[sX-LDA] HfTi3Se8 (P1) (remark: doubtful: it includes the strain energy of another functional's geometry): excess enthalpy over a mechanical mixture of Pca21 HfSe2 and Pca21 TiSe2 = 7.318 meV per atom